{"compound": "Mg2Rh5ZnAs2", "space_group": "No. 127", "method": "r2SCAN", "interband ε2 (3 eV)": 10, "interband ε2 (5 eV)": 6.8}
{"compound": "RhPd2Al3", "space_group": "No. 123", "method": "r2SCAN", "interband ε2 (0.5 eV)": 44, "interband ε2 (0.75 eV)": 47, "interband ε2 (1 eV)": 26, "interband ε2 (1.25 eV)": 11, "interband ε2 (1.5 eV)": 6.7, "interband ε2 (2 eV)": 5.5}
{"compound": "Pt2PdIn", "space_group": "No. 119", "method": "r2SCAN", "interband ε2 (0.5 eV)": 42, "interband ε2 (0.75 eV)": 33, "interband ε2 (1 eV)": 27, "interband ε2 (1.25 eV)": 30, "interband ε2 (1.5 eV)": 34, "interband ε2 (2 eV)": 22}
{"compound": "SrMgSb2", "space_group": "Pnma", "method": "r²SCAN+rVV10", "interband ε2 (0.5 eV)": 15, "interband ε2 (0.75 eV)": 18, "interband ε2 (1 eV)": 14, "interband ε2 (1.25 eV)": 12, "interband ε2 (1.5 eV)": 15, "interband ε2 (2 eV)": 7.8}
{"compound": "AcRuOsSi2", "space_group": "No. 119", "method": "r2SCAN", "interband ε2 (0.5 eV)": 14, "interband ε2 (0.75 eV)": 20, "interband ε2 (1 eV)": 25, "interband ε2 (1.25 eV)": 18, "interband ε2 (1.5 eV)": 11, "interband ε2 (2 eV)": 13}
{"compound": "Ca3ZrPd4", "space_group": "No. 123", "method": "r2SCAN", "interband ε2 (3 eV)": 5.0, "interband ε2 (5 eV)": 6.7}
{"compound": "TiNb3C4", "space_group": "Cmmm", "method": "r2SCAN", "interband ε2 (0.5 eV)": 25, "interband ε2 (0.75 eV)": 15, "interband ε2 (1 eV)": 8.4, "interband ε2 (1.25 eV)": 7.4, "interband ε2 (1.5 eV)": 8.1, "interband ε2 (2 eV)": 9.7}
{"compound": "TiTa2S6", "space_group": "No. 12", "method": "r²SCAN+rVV10", "interband ε2 (0.5 eV)": 3.2, "interband ε2 (0.75 eV)": 1.1, "interband ε2 (1 eV)": 3.0, "interband ε2 (1.25 eV)": 6.8, "interband ε2 (1.5 eV)": 7.5, "interband ε2 (2 eV)": 9.8}
{"compound": "LaScMg4", "space_group": "F-43m", "method": "r2SCAN", "interband ε2 (3 eV)": 8.2, "interband ε2 (5 eV)": 5.5}
{"compound": "LaNi2B2", "space_group": "C2/c", "method": "r2SCAN", "interband ε2 (0.5 eV)": 49, "interband ε2 (0.75 eV)": 36, "interband ε2 (1 eV)": 30, "interband ε2 (1.25 eV)": 24, "interband ε2 (1.5 eV)": 20, "interband ε2 (2 eV)": 18}
{"compound": "NiP", "space_group": "No. 36", "method": "r2SCAN", "interband ε2 (0.5 eV)": 82, "interband ε2 (0.75 eV)": 48, "interband ε2 (1 eV)": 34, "interband ε2 (1.25 eV)": 35, "interband ε2 (1.5 eV)": 29, "interband ε2 (2 eV)": 20}
{"compound": "SrLaAu10", "space_group": "No. 47", "method": "r2SCAN", "interband ε2 (3 eV)": 7.8, "interband ε2 (5 eV)": 5.7}
{"compound": "Pd3PtAl4", "space_group": "No. 146", "method": "r2SCAN", "interband ε2 (3 eV)": 16, "interband ε2 (5 eV)": 6.8}
{"compound": "ZrTi3Au4", "space_group": "No. 99", "method": "r2SCAN", "interband ε2 (3 eV)": 15, "interband ε2 (5 eV)": 9.9}
{"compound": "SrIrO3", "space_group": "No. 167", "method": "r2SCAN", "interband ε2 (3 eV)": 5.1, "interband ε2 (5 eV)": 2.7}
{"compound": "C15 CaPt2", "method": "r2SCAN", "interband ε2 (3 eV)": 11, "interband ε2 (5 eV)": 5.0}